Formula & Space group & Case & Functional & Remark & Result \\
\hline
beta-PdCu & - & - & r²SCAN+SOC & not checked against measurements & areal ballistic conductance for transport normal to the (001) plane 0.806 ×10¹⁵ S/m²; areal ballistic conductance for transport normal to the (110) plane 0.703 ×10¹⁵ S/m²; areal ballistic conductance for transport normal to the (111) plane 0.740 ×10¹⁵ S/m²; orientation-averaged ballistic conductance per unit area 0.746 ×10¹⁵ S/m² \\
reaction in which Br$_{2}$ in water oxidizes the germanium–sulfur bond of the GeS$_{2}$ model cluster GeH$_{2}$(OH)-SGeH$_{3}$ & - & 3 further explicit waters, etchant at 1 mol/L, multistep oxidation & r²SCAN-D4/SMD//B3LYP-D4 & this method missed its lab check & Gibbs free energy of the reactant complex relative to the separated reactants at 25 °C 28.2 kJ mol⁻¹; free energy at 25 °C of the 1st intermediate, before bond scission, taking the separated reactants as zero -14.2 kJ mol⁻¹; ΔG(separated reactants → Int2) at 25 °C, with the bond cleaved and a new substituent on the central atom -36.4 kJ mol⁻¹; ΔG(INT3) vs. separated reactants (bond broken, new group on the center, 25 °C) -38.3 kJ mol⁻¹; free energy of the product complex with respect to the isolated reactants at 25 °C -50.5 kJ mol⁻¹ \\
surface reaction CH$_{2}$CHCHCHO_ads → CH$_{2}$CHCHCO_ads + H_ads on single-crystal Ru(0001) & - & - & rev-vdW-DF2 & - & r(C···H) of the scissile bond in the transition structure 1.52 Å; ν‡ (magnitude of the imaginary frequency, fixed slab) 714 cm⁻¹; net QTAIM charge on the adsorbate in the transition state -0.74 e; ΔE$_{ZPE}$‡ for the forward reaction -0.12 eV \\
InGaZnO$_{4}$ in the amorphous state & - & Zn atom (bonded to 4 O; 3.13 Å from the defect) at an O vacancy (charge +2; the missing O was bonded to 2 In and 1 Zn; nearest metals Zn at 2.0 Å, In at 2.1 Å, In at 2.3 Å, Zn at 2.7 Å and Zn at 3.1 Å) & LAK on r²SCAN geometries & such values missed their lab check; a learned potential made the glass & C_Q(⁶⁷Zn) -35.8 MHz \\
two-layer vdW heterostructure stacked AbA CaC with WSe$_{2}$ beneath H-WSTe (S-W-Te from the bottom) & - & sites lettered from the bottom, anions in capitals, strained to a common lattice & RPA@PBEsol on r²SCAN+rVV10 geometries & not checked against measurements; sensitive to the layer spacing, which this method didn't relax & ΔE$_{tot}$ w.r.t. AbA BcB stacking 7.99 meV per unit cell \\
Si(100)-(2×1), with one H on each dimer atom, then modified (H replaced by Br: 1.7 per nm²) & - & recoil ejection of Br from the surface, kick along the outward normal to the Br atom, which has 1 Br-Si bond to the surface and is outermost, 1.18 nm² cell at 0 K, one trajectory after a recoil of 4.947 eV & r²SCAN molecular dynamics & - & maximum restoring force on the Br atom 2.23 eV/Å; vertical rise Δz of Br at maximum force 0.74 Å; ejection angle from the surface normal as the Br clears the surface 19 °; kinetic energy of Br parallel to the surface at the moment of escape 0.08 eV; kinetic energy E$_{k}$ of the slab as the bromine atom comes free of the surface 0.39 eV; maximum slab-atom displacement d$_{max}$ as the Br clears the surface 0.35 Å \\
amorphous In-Ga-Zn-O (In:Ga:Zn = 2:1:2) & - & Ga atom (bonded to 4 O; 3.93 Å from the defect) at an O vacancy holding one H (charge -1; as H on metal; the missing O was bonded to 2 In and 2 Zn; nearest metals Zn at 2.0 Å, In at 2.1 Å, In at 2.3 Å, Zn at 2.4 Å and Ga at 2.7 Å) & r²SCAN & not checked against measurements; a learned potential made the glass; it may ionize in a larger cell; metals trap two of the electrons, and in HSE06 such forms are almost never as stable as charge +1; without the cell's charged background, about 0.2 eV higher per unit of positive charge; with the core hole its sign may differ & ΔE$_{B}$(Ga 1s, initial state) with respect to the pristine-film Ga average 0.09 eV; change in the atom's initial-state Ga 1s binding energy on introducing the defect 0.17 eV \\
gas-phase reaction AlBr3 → AlBr2 + Br & - & - & a collision-limit estimate on PBE0-D3(BJ) with Lindemann falloff & not checked against measurements & decadic logarithm of the maximum rate coefficient in s⁻¹ at 300 °C in 100 Pa of N$_{2}$ -22.2 \\
MgAl2O4 spinel & Fd-3m & B on O's site & DD-RSH-CAM & the host's gap may be too wide & (-2/-3) defect level above the top of the valence band 8.23 eV; (-2/-3) defect level below the bottom of the conduction band 1.00 eV \\
beta-Si3N4 & P63/m & Cr on Si's site, charge -1, spin 3/2, about Cs symmetry, nucleus: Si with 4 N at 1.68 to 1.76 Å, 3.0 Å from the atom with the most spin, mean of 2 alike & HSE06 & the isotropic part lacks core polarization & isotropic hyperfine constant a(²⁹Si) -3.14 MHz; anisotropic part b of the silicon-29 hyperfine interaction (where A∥ = a + 2b) -0.75 MHz \\
alpha-aluminium oxide & - & He hopping between interstitial positions, path: the lowest for long-range travel, charge 0 & r²SCAN & not checked against measurements & activation energy for migration under hydrostatic strain, volume change -1.5% 2.404 eV; activation energy for migration under hydrostatic strain, volume change +1.5% 2.279 eV; migration energy at -2% biaxial strain in the (001) plane 2.668 eV; migration energy at +2% biaxial strain in the (001) plane 2.046 eV; E$_{m}$ under [100] uniaxial stress at -1% strain (most favourable orientation) 2.374 eV; E$_{m}$ under [100] uniaxial stress at +1% strain (most favourable orientation) 2.248 eV \\
MoSi$_{2}$(10$\bar{1}$1) surface reaction SiF$_{3}$CH$_{3}$* → SiF$_{2}$CH$_{3}$* + F* (hexagonal crystal structure, Si-terminated slab) & - & - & optB88-vdW//rev-vdW-DF2 & not checked against measurements & energy of reaction with all species adsorbed separately 0.10 eV \\
the first intermediate in the aqueous cleavage of the Ga-O bond of [Ga(OH)3-OSi(OH)3]⁻ (a cluster model of a silicate of Ga) by H2O2 (keeping its O-O bond) & - & 3 further explicit waters, etchant at 1 mol/L, a path on which the metal first binds the new group; at this point: with the bond whole and a new group other than water on the metal & ωB97M-V/SMD//B3LYP-D4 & - & WBI(Ga–O_leaving) 0.61; IAO-derived charge of the gallium center 1.34 e; IAO charge on the leaving O -1.03 e \\
the reaction CH3C(O)CHCCHC* → CH2C(O)CHCCHC* + H* on Ir(111) & - & - & rev-vdW-DF2 & not checked against measurements & energy of reaction with all species adsorbed separately -0.15 eV \\
amorphous In-Ga-Zn oxide (In:Ga:Zn = 10:1:1) & - & O atom (bonded to 3 In at 1.99 to 2.16 Å), defect-free, quenched sample 4 & r²SCAN with semicore states & such values missed their lab check; a learned potential made the glass; the sign means little, as η is near 1 & ¹⁷O quadrupole coupling constant (C_Q) 4.32 MHz \\
OH-terminated amorphous SiO$_{2}$ (4.1 OH nm⁻²) & - & C atom (in C3H7ClSi; bonded to 3 H and C) of the adsorbed product of the step O-H* + O-Si(nPr)Cl2* → (O)2Si(nPr)Cl* + HCl (earlier: Si(nPr)Cl3 binds at O-H and loses Cl as HCl), coverage 0.69 per nm² & r²SCAN ΔSCF on r²SCAN+rVV10 geometries & not checked against measurements; one small patch, and a learned potential made the glass; the surface is metastable, as it has a lower form; the product may have lower forms & core-level C 1s binding-energy shift (relative to C bonded to 3 H and C in gaseous Si(nPr)Cl3) -0.43 eV; initial-state part of the C 1s shift (relative to C bonded to 3 H and C in gaseous Si(nPr)Cl3) 0.02 eV; final-state (screening) part of the C 1s shift (relative to C bonded to 3 H and C in gaseous Si(nPr)Cl3) -0.45 eV \\